interfacial O vacancy in the SiO2/Si(001) model 3, 5.6 Å deep in the a-SiO2 layer measured from interface 1, bonded to 2 Si; HISS (remark: one site in one model; shallow levels aren't counted); stable charge state throughout the Si band gap 0.00 e